elementary step BH2OH* + * → BH2* + OH* on Ru(0001) by rev-vdW-DF2 (remark: not checked against measurements) => reaction energy for separately adsorbed reactants and products 0.73 eV